DFT results

B on Si's site with added H near the interface of SiO2 on Si0.75Ge0.25(001) strained to Si, 3.5 Å from interface 1 on the Si0.75Ge0.25 side | HSE06 hybrid DFT (remark: one site in one model; shallow levels aren't counted) | lowest-energy charge state over the entire Si0.75Ge0.25 bandgap: 0.00 e